Simulation summary

HSE predicts that a gallium substitutional on silicon (site 1 of 4) in TiSi2C3 (Cm, #8) (substituted fraction x = 1/16) has a computed widest DOS gap near the Fermi level EF of 1.324 eV, a computed HOMO-LUMO gap of 0.755 eV, a total spin magnetic moment of the cell of 1 μ_B and a maximum atom-resolved spin moment of 0.282 μ_B.